Calculated properties

Within HSE, Y2CuAl3 in P3m1 (remark: doubtful: it includes the strain energy of another functional's geometry) is found to have a ΔE_f of -0.52 eV per atom.